AuScMg [P-62m, no. 189], Pt(Au) (next to 3 Mg and 6 Sc), 1 out of 9
functional: HSE06 hybrid DFT
density of states within about 0.4 eV of the Fermi level: 0.664 states/eV per atom

Tl₂Ag₂USe₄ [C2/m, no. 12]
functional: DFT-LDA
net moment: 0.2 μB per atom

(0 1 0)-oriented ordered Ge₀.₇₅Si₀.₂₅C surface [Cm, no. 8], film thickness 9.8 Å
functional: GGA-PBEsol
work function: 4.8 eV

SnTi₄PN₂ [P-6m2, no. 187]
functional: r2SCAN meta-GGA
density of states within about 0.2 eV of the Fermi level: 0.526 states/eV per atom

(1 1 0)-oriented ZrSc₃ surface [P4/mmm, no. 123], film thickness 11.3 Å
functional: r2SCAN meta-GGA
mean distance to the nearest neighbour: 3.091 Å
distance between the film's outermost nuclei: 8.990 Å
shortest distance between two atoms: 2.992 Å

RhLa₂Ge [Amm2, no. 38], neutral Bᵢ, supercell size: 24 atoms, reference: pure elements
functional: vdW-DF3-opt2
remark: doubtful: it includes the strain energy of another functional's geometry
defect formation energy: 0.1 eV

(11-20)-oriented Ru₂BaO₆ surface [P-31m, no. 162], film thickness 5.3 Å
functional: r2SCAN meta-GGA
ionization potential: 5.2 eV

Bi₂In₃La [C2/c, no. 15]
functional: GGA-PBEsol
lowest optical phonon at the zone centre (negative if imaginary): 13.96 cm⁻¹

GdPdCd [P-62m]
functional: GGA-PBEsol
energy of formation: -0.7 eV per atom

Nb₃Ta₃AsP₅ [P1, no. 1], neutral V(Ta) (next to 2 As and 4 P), supercell size: 48 atoms, reference: pure elements
functional: PET-OMAD-S (machine-learned potential)
defect formation energy: 3.0 eV

NbHf₆C₇ [R-3m, no. 166], neutral V(C) (site 1 of 4), supercell size: 42 atoms, reference: pure elements
functional: GGA-PBEsol
defect formation energy: 0.6 eV

Sc4TiSb5 [I4/mmm], (110) surface, 11.5 Å film
functional: r2SCAN meta-GGA
density of states within about 0.2 eV of the Fermi level: 0.377 states/eV per atom

Ag2AlBS4 [I-4], In substituting for B, 1 in 5
functional: r2SCAN meta-GGA
lattice constant a: 5.623 Å
lattice constant c: 9.816 Å
mean distance from the doped site to its 4 nearest neighbours: 2.437 Å
change in volume per atom: 4.057 %

(1 1 0)-oriented Ti₃Pb₂O₈ surface [C2/m, no. 12], film thickness 5.3 Å
functional: HSE06 hybrid DFT
mean distance to the nearest neighbour: 1.907 Å
distance between the film's outermost nuclei: 3.283 Å
shortest distance between two atoms: 1.763 Å

ScZrZn2 [Fm-3m], (110) surface, 7.0 Å film
functional: r2SCAN+SOC
work function: 4.1 eV

(1 0 0)-oriented Ga₂In₂BAs₅ surface [I-4m2, no. 119], film thickness 7.9 Å
functional: HISS
electron affinity: 4.1 eV